Computed values

Q: What does r2SCAN+U+rVV10 give for PrCu3ScTc3O12 in R-3 (remark: 4f moments left out)?
A: The magnetic moment per atom is 0.30 μ_B/atom.

Task: estimate the r2SCAN+rVV10 result for Co2ZrSe3 in C2/m.
Answer: formation enthalpy -0.82 eV/atom

Task: estimate the r2SCAN+U result for CoFeVO₅ in Cmc2₁, #36.
Answer: volume per atom 12.8 Å³/atom

Q: What does r2SCAN+rVV10 give for GeS₄ in I4₁/amd, #141?
A: The magnetic moment per atom is 0.00 μ_B/atom.

Q: What does r2SCAN+U give for In₂CrO₃ in P6₃/mcm, #193?
A: The volume per atom is 14.3 Å³/atom.

Q: What does r²SCAN give for VRu₂B in P6₃/mmc, #194?
A: The formation enthalpy is -0.14 eV/atom.

In experiments on PbB4O7 (Pmn21), the density is 5.85 g/cm³.
Q: What does r2SCANh give for PbB4O7 in Pmn21?
A: The calculated direct band gap is 6.26 eV, the calculated energy gap including spin-orbit interaction is 4.99 eV, the density is 5.89 g/cm^3 and the ΔE vs. competing phases is -54 meV atom⁻¹.

Q: What does r²SCAN give for CuNiO₃ in R3c, #161?
A: The shear modulus is 100 GPa and the tensile modulus is 261 GPa.